First-principles data

SnO2 (tin(IV) oxide) [P4_2/mnm, No. 136], rutile-type structure, uniaxial tension along [100], other stresses relaxed
functional: r2SCAN
bond distance r_Sn–O (bond with the largest elongation, ε_tensile = 0%): 2.060 Å
bond distance r_Sn–O (bond with the largest elongation, ε_tensile = 1%): 2.065 Å
bond distance r_Sn–O (bond with the largest elongation, ε_tensile = 2.5%): 2.072 Å
bond distance r_Sn–O (bond with the largest elongation, ε_tensile = 5%): 2.086 Å
bond distance r_Sn–O (bond with the largest elongation, ε_tensile = 7.5%): 2.105 Å
bond distance r_Sn–O (bond with the largest elongation, ε_tensile = 10%): 2.126 Å